- DyMoO<sub>4</sub>Cl (C2/m, monoclinic), O<sub>i</sub> defect: r²SCAN with HSE06 band edges (remark: 4f levels left out) E(2+/+) - E<sub>VBM</sub> 0.54 eV, E<sub>CBM</sub> - E(2+/+) 3.26 eV, E(+/0) - E<sub>VBM</sub> 0.91 eV, E<sub>CBM</sub> - E(+/0) 2.89 eV, E(0/2−) - E<sub>VBM</sub> 1.91 eV, E<sub>CBM</sub> - E(0/2−) 1.89 eV